| compound | functional | remark | reaction energy with each species adsorbed separately [eV] |
|---|---|---|---|
| CH3C(CH)OH(ads) → CH2C(CH)OH(ads) + H(ads) on the Ru(10-15) surface | RPBE//rev-vdW-DF2 | not checked against measurements | 0.09 |